r2SCAN meta-GGA predicts that chalcopyrite Ga0.5Al0.5As (I-42d) has a ΔHf of -0.54 eV atom⁻¹.

r²SCAN+U gives ZnV4(PO4)6 (P-1) a ΔHf of -2.41 eV atom⁻¹.